baddeleyite-type hafnium oxide, Ba_{Hf}–Ta_{Hf} pair, net spin 1 μB at charge -2 and 2 μB at charge -3 by HISS (remark: the spin is unsure; the pair isn't bound at some charges; such values missed their lab check) -> reorganization energy in charge state -2, from the optimized geometry of charge state -3 0.92 eV, dimensionless Huang–Rhys coupling constant S for the defect relaxing in charge state -2 from its charge -3 geometry 18, effective phonon energy ħΩ in charge state -2, along the -2/-3 configuration coordinate 42 meV, reorganization energy in charge state -3, from the optimized geometry of charge state -2 0.83 eV, dimensionless Huang–Rhys coupling constant S for the defect relaxing in charge state -3 from its charge -2 geometry 17, effective phonon energy ħΩ in charge state -3, along the -2/-3 configuration coordinate 40 meV